Task: estimate the ωB97M-V/SMD//B3LYP-D4 result for the first-order saddle point for water cleavage of the Ti-O bond of Ti(OH)3-OTi(OH)3 (a cluster model of TiO2) in the aqueous phase (4 further explicit waters, in pure water, hydrolysis; at this point: Ti-O breaks).
Answer: Ti–O(leaving group) Wiberg bond index 0.06, IAO partial charge of the central Ti 1.39 e and IAO charge on the leaving O -0.70 e